DFT-PBE run on CoSc₃BC₃ (space group Cm), -1.5% uniaxial strain along [100] finished: d_max from Co to its first coordination shell = 2.132 Å, average strain perpendicular to the loading direction = 0.382 %
DFT-PBE run on CoIrRuTa (space group Pmmm), +1.2% uniaxial strain along [010] finished: d_max from Co to its first coordination shell = 2.733 Å, average strain perpendicular to the loading direction = -0.371 %